Relaxed structures from a DFT study of Al(C2H5)F adsorbed on Al-terminated Ni2Al3(10-11)

They can include metastable forms and reference structures, such as a clean host or a free molecule. Learned potentials proposed many of the starting structures, and made any amorphous part.

A slab (Al61C2FH5Ni30), relaxed in rev-vdW-DF2 with the first 50 atoms held:
99
Lattice="11.7163 0 0 -5.5533 10.3166 0 0 0 27.5" pbc="T T F"
Al 5.361 1.13 6
Al 1.908 3.193 6
Al -1.546 5.256 6
Al 6.716 7.32 6
Al 3.262 9.383 6
Al 2.685 0.572 6.108
Al 8.154 1.882 6.054
Al -0.769 2.635 6.108
Al 4.7 3.946 6.054
Al 7.493 4.698 6.108
Al 1.246 6.009 6.054
Al 4.039 6.762 6.108
Al -2.208 8.072 6.054
Al 0.585 8.825 6.108
Al 6.055 10.136 6.054
Ni 9.837 0.777 7.418
Ni 6.383 2.841 7.418
Ni 2.929 4.904 7.418
Ni -0.524 6.967 7.418
Ni -3.978 9.031 7.418
Ni 7.162 0.221 7.528
Ni 3.708 2.284 7.528
Ni 0.254 4.348 7.528
Ni -3.2 6.411 7.528
Ni 5.063 8.474 7.528
Al 2.598 0.427 8.839
Al -0.856 2.49 8.839
Al 7.407 4.553 8.839
Al 3.953 6.617 8.839
Al 0.499 8.68 8.839
Al 5.391 1.179 8.892
Al 8.184 1.932 8.946
Al 1.937 3.243 8.892
Al 4.73 3.995 8.946
Al -1.517 5.306 8.892
Al 1.276 6.059 8.946
Al 6.746 7.369 8.892
Al -2.178 8.122 8.946
Al 3.292 9.433 8.892
Al 6.085 10.185 8.946
Ni 7.074 0.074 10.257
Ni 3.62 2.138 10.257
Ni 0.166 4.201 10.257
Ni -3.287 6.264 10.257
Ni 4.975 8.328 10.257
Ni 0.945 1.582 10.366
Ni 9.207 3.645 10.366
Ni 5.753 5.708 10.366
Ni 2.299 7.771 10.366
Ni -1.155 9.835 10.366
Al 8.098 1.796 11.636
Al 4.651 3.856 11.637
Al 1.182 5.931 11.64
Al 6.017 10.042 11.64
Al 2.605 0.444 11.706
Al -0.847 2.503 11.698
Al 7.431 4.595 11.733
Al 3.96 6.631 11.698
Al -2.266 7.974 11.672
Al 0.51 8.694 11.706
Al 5.412 1.214 11.768
Al 1.958 3.287 11.766
Al -1.495 5.336 11.807
Al 6.761 7.403 11.806
Al 3.32 9.472 11.766
Ni 0.824 1.414 13.183
Ni 9.09 3.458 13.16
Ni 5.644 5.516 13.16
Ni 2.208 7.585 13.183
Ni -1.251 9.673 13.179
Ni 9.899 0.851 13.264
Ni 6.42 2.902 13.254
Ni 2.965 4.993 13.264
Ni -0.492 7.069 13.272
Ni -3.905 9.109 13.271
Al 8.002 1.605 14.413
Al -0.75 2.72 14.447
Al 4.529 3.68 14.413
Al 1.056 5.749 14.408
Al 4.103 6.819 14.448
Al 5.916 9.847 14.408
Al 2.711 0.656 14.456
Al 5.349 1.109 14.48
Al 1.875 3.189 14.462
Al 7.469 4.657 14.525
Al -1.611 5.245 14.546
Al 6.734 7.26 14.545
Al 0.647 8.888 14.456
Al 3.274 9.353 14.462
Al -2.253 7.998 14.577
F -2.318 7.886 16.422
Al -3.299 6.26 16.465
H 7.811 3.675 18.14
H 6.321 4.633 18.13
C 8.144 5.832 18.375
C 7.321 4.555 18.589
H -2.583 5.742 18.854
H 7.65 6.696 18.853
H 7.171 4.333 19.658

A slab (Al61C2FH5Ni30), relaxed in rev-vdW-DF2 with the first 50 atoms held:
99
Lattice="11.7163 0 0 -5.5533 10.3166 0 0 0 27.5" pbc="T T F"
Al 5.361 1.13 6
Al 1.908 3.193 6
Al -1.546 5.256 6
Al 6.716 7.32 6
Al 3.262 9.383 6
Al 2.685 0.572 6.107
Al 8.154 1.882 6.054
Al -0.769 2.635 6.107
Al 4.7 3.946 6.054
Al 7.493 4.698 6.107
Al 1.246 6.009 6.054
Al 4.039 6.762 6.107
Al -2.208 8.072 6.054
Al 0.585 8.825 6.107
Al 6.055 10.136 6.054
Ni 9.837 0.777 7.418
Ni 6.383 2.841 7.418
Ni 2.929 4.904 7.418
Ni -0.524 6.967 7.418
Ni -3.978 9.031 7.418
Ni 7.162 0.221 7.528
Ni 3.708 2.284 7.528
Ni 0.254 4.348 7.528
Ni -3.2 6.411 7.528
Ni 5.063 8.474 7.528
Al 2.598 0.427 8.839
Al -0.856 2.49 8.839
Al 7.407 4.553 8.839
Al 3.953 6.617 8.839
Al 0.499 8.68 8.839
Al 5.391 1.179 8.892
Al 8.184 1.932 8.946
Al 1.937 3.243 8.892
Al 4.73 3.995 8.946
Al -1.517 5.306 8.892
Al 1.276 6.059 8.946
Al 6.746 7.369 8.892
Al -2.178 8.122 8.946
Al 3.292 9.433 8.892
Al 6.085 10.185 8.946
Ni 7.074 0.074 10.257
Ni 3.62 2.138 10.257
Ni 0.166 4.201 10.257
Ni -3.287 6.264 10.257
Ni 4.975 8.328 10.257
Ni 0.945 1.582 10.366
Ni 9.207 3.645 10.366
Ni 5.753 5.708 10.366
Ni 2.299 7.771 10.366
Ni -1.155 9.835 10.366
Al 4.662 3.851 11.64
Al 1.19 5.923 11.636
Al -2.257 7.983 11.637
Al 5.991 10.057 11.639
Al 2.605 0.441 11.699
Al 8.095 1.784 11.671
Al -0.844 2.504 11.705
Al 7.413 4.57 11.706
Al 3.961 6.629 11.697
Al 0.524 8.722 11.735
Al 5.407 1.212 11.811
Al 1.966 3.282 11.765
Al -1.497 5.341 11.768
Al 6.767 7.413 11.766
Al 3.316 9.463 11.801
Ni 0.852 1.395 13.183
Ni 9.11 3.483 13.177
Ni 5.632 5.541 13.183
Ni 2.182 7.583 13.158
Ni -1.262 9.644 13.164
Ni 9.872 0.88 13.268
Ni 6.456 2.917 13.273
Ni 2.991 4.978 13.264
Ni -0.488 7.029 13.255
Ni -3.944 9.119 13.266
Al 2.745 0.627 14.448
Al 4.562 3.66 14.409
Al 1.094 5.732 14.412
Al 4.06 6.851 14.445
Al -2.379 7.808 14.414
Al 5.86 9.872 14.408
Al -0.708 2.698 14.455
Al 1.92 3.162 14.461
Al 7.519 4.781 14.455
Al -1.559 5.235 14.479
Al 6.685 7.314 14.464
Al 0.562 8.783 14.531
Al 3.192 9.377 14.532
Al 5.373 1.073 14.559
Al 8.109 1.803 14.572
F 8.047 1.7 16.408
Al 7.045 0.073 16.474
C 1.475 9.973 18.404
H 3.464 9.051 18.529
H 0.912 9.035 18.551
H 6.452 0.443 18.921
H 9.011 0.471 18.879
C 2.885 9.857 19.008
H 2.852 9.641 20.088

A slab (Al61C2FH5Ni30), relaxed in rev-vdW-DF2 with the first 50 atoms held:
99
Lattice="11.7163 0 0 -5.5533 10.3166 0 0 0 27.5" pbc="T T F"
Al 5.361 1.13 6
Al 1.908 3.193 6
Al -1.546 5.256 6
Al 6.716 7.32 6
Al 3.262 9.383 6
Al 2.685 0.572 6.108
Al 8.154 1.882 6.054
Al -0.769 2.635 6.108
Al 4.7 3.946 6.054
Al 7.493 4.698 6.108
Al 1.246 6.009 6.054
Al 4.039 6.762 6.108
Al -2.208 8.072 6.054
Al 0.585 8.825 6.108
Al 6.055 10.136 6.054
Ni 9.837 0.777 7.418
Ni 6.383 2.841 7.418
Ni 2.929 4.904 7.418
Ni -0.524 6.967 7.418
Ni -3.978 9.031 7.418
Ni 7.162 0.221 7.528
Ni 3.708 2.284 7.528
Ni 0.254 4.348 7.528
Ni -3.2 6.411 7.528
Ni 5.063 8.474 7.528
Al 2.598 0.427 8.839
Al -0.856 2.49 8.839
Al 7.407 4.553 8.839
Al 3.953 6.617 8.839
Al 0.499 8.68 8.839
Al 5.391 1.179 8.892
Al 8.184 1.932 8.946
Al 1.937 3.243 8.892
Al 4.73 3.995 8.946
Al -1.517 5.306 8.892
Al 1.276 6.059 8.946
Al 6.746 7.369 8.892
Al -2.178 8.122 8.946
Al 3.292 9.433 8.892
Al 6.085 10.185 8.946
Ni 7.074 0.074 10.257
Ni 3.62 2.138 10.257
Ni 0.166 4.201 10.257
Ni -3.287 6.264 10.257
Ni 4.975 8.328 10.257
Ni 0.945 1.582 10.366
Ni 9.207 3.645 10.366
Ni 5.753 5.708 10.366
Ni 2.299 7.771 10.366
Ni -1.155 9.835 10.366
Al 8.099 1.796 11.637
Al 4.651 3.856 11.636
Al 1.182 5.931 11.64
Al 6.017 10.042 11.64
Al 2.605 0.444 11.706
Al -0.847 2.503 11.698
Al 7.431 4.595 11.734
Al 3.96 6.631 11.698
Al -2.266 7.974 11.672
Al 0.51 8.694 11.706
Al 5.412 1.214 11.768
Al 1.958 3.287 11.766
Al -1.495 5.336 11.806
Al 6.761 7.403 11.806
Al 3.32 9.472 11.766
Ni 0.824 1.413 13.183
Ni 9.09 3.458 13.16
Ni 5.644 5.516 13.16
Ni 2.209 7.586 13.183
Ni -1.251 9.673 13.179
Ni 9.899 0.851 13.264
Ni 6.42 2.902 13.254
Ni 2.966 4.993 13.264
Ni -0.491 7.069 13.271
Ni -3.904 9.108 13.272
Al 8.002 1.606 14.413
Al -0.75 2.719 14.448
Al 4.529 3.68 14.413
Al 1.058 5.749 14.408
Al 4.104 6.819 14.447
Al 5.916 9.845 14.408
Al 2.712 0.656 14.456
Al 5.349 1.109 14.48
Al 1.875 3.189 14.462
Al 7.469 4.657 14.526
Al -1.608 5.245 14.545
Al 6.736 7.258 14.546
Al 0.647 8.888 14.456
Al 3.273 9.353 14.462
Al -2.252 7.997 14.577
F -2.32 7.887 16.422
Al -3.288 6.253 16.466
H 6.448 4.489 18.136
H 8.001 3.639 18.151
C 8.181 5.815 18.376
C 7.45 4.484 18.596
H -2.541 5.795 18.855
H 7.63 6.644 18.852
H 7.315 4.256 19.665

A slab (Al61C2FH5Ni30), relaxed in rev-vdW-DF2 with the first 50 atoms held:
99
Lattice="11.7163 0 0 -5.5533 10.3166 0 0 0 27.5" pbc="T T F"
Al 5.361 1.13 6
Al 1.908 3.193 6
Al -1.546 5.256 6
Al 6.716 7.32 6
Al 3.262 9.383 6
Al 2.685 0.572 6.107
Al 8.154 1.882 6.054
Al -0.769 2.635 6.107
Al 4.7 3.946 6.054
Al 7.493 4.698 6.107
Al 1.246 6.009 6.054
Al 4.039 6.762 6.107
Al -2.208 8.072 6.054
Al 0.585 8.825 6.107
Al 6.055 10.136 6.054
Ni 9.837 0.777 7.418
Ni 6.383 2.841 7.418
Ni 2.929 4.904 7.418
Ni -0.524 6.967 7.418
Ni -3.978 9.031 7.418
Ni 7.162 0.221 7.528
Ni 3.708 2.284 7.528
Ni 0.254 4.348 7.528
Ni -3.2 6.411 7.528
Ni 5.063 8.474 7.528
Al 2.598 0.427 8.839
Al -0.856 2.49 8.839
Al 7.407 4.553 8.839
Al 3.953 6.617 8.839
Al 0.499 8.68 8.839
Al 5.391 1.179 8.892
Al 8.184 1.932 8.946
Al 1.937 3.243 8.892
Al 4.73 3.995 8.946
Al -1.517 5.306 8.892
Al 1.276 6.059 8.946
Al 6.746 7.369 8.892
Al -2.178 8.122 8.946
Al 3.292 9.433 8.892
Al 6.085 10.185 8.946
Ni 7.074 0.074 10.257
Ni 3.62 2.138 10.257
Ni 0.166 4.201 10.257
Ni -3.287 6.264 10.257
Ni 4.975 8.328 10.257
Ni 0.945 1.582 10.366
Ni 9.207 3.645 10.366
Ni 5.753 5.708 10.366
Ni 2.299 7.771 10.366
Ni -1.155 9.835 10.366
Al 8.099 1.797 11.637
Al 4.651 3.856 11.636
Al 1.181 5.931 11.64
Al 6.016 10.042 11.639
Al 2.605 0.444 11.706
Al -0.847 2.503 11.699
Al 7.432 4.595 11.735
Al 3.959 6.63 11.697
Al -2.266 7.974 11.671
Al 0.51 8.693 11.706
Al 5.412 1.214 11.768
Al 1.958 3.287 11.765
Al -1.496 5.335 11.81
Al 6.761 7.404 11.804
Al 3.32 9.472 11.766
Ni 0.824 1.412 13.183
Ni 9.09 3.459 13.163
Ni 5.643 5.515 13.16
Ni 2.209 7.586 13.183
Ni -1.251 9.673 13.177
Ni 9.899 0.85 13.265
Ni 6.421 2.902 13.255
Ni 2.966 4.993 13.264
Ni -0.491 7.068 13.273
Ni -3.905 9.11 13.268
Al 8.003 1.605 14.413
Al -0.749 2.715 14.448
Al 4.528 3.68 14.412
Al 1.06 5.751 14.409
Al 4.107 6.822 14.445
Al 5.915 9.841 14.408
Al 2.711 0.655 14.455
Al 5.348 1.108 14.479
Al 1.875 3.189 14.461
Al 7.469 4.658 14.53
Al 6.742 7.256 14.538
Al 0.646 8.888 14.455
Al 3.272 9.353 14.463
Al -1.603 5.24 14.556
Al -2.255 7.995 14.572
F -2.315 7.89 16.409
Al -3.279 6.242 16.472
C 8.107 6 18.404
H 7.545 5.06 18.541
H 6.362 7.321 18.587
H -2.636 5.849 18.903
H -3.811 8.124 18.924
C 7.354 7.178 19.044
H 7.199 7.026 20.125
